First-principles data

GGA-PBEsol gives the band of the Si-O stretch of OH bonded to Hf and Si (one mode per cell) at the reacting site after the step Hf-O-H* + ZrCl4 → Hf-O-ZrCl3* + HCl (earlier: HfCl4 binds at O-H and loses Cl as HCl, then H2O replaces the grafted group's Cl with OH, releasing HCl (three times)) on OH-terminated α-cristobalite SiO$_2$(101) with 4.9 single Si-OH groups per nm² (1.6 nm² cell) (remark: the product may have lower forms) a bond length averaged over the stretching bonds of 1.694 Å.